## ordered PbHf2.5Zr0.5O7 in #6
HSE06 results
remark: doubtful: it includes the strain energy of another functional's geometry
formation energy referenced to the P21/m phases of PbZr3O7 and PbHf3O7: -0.429 meV/atom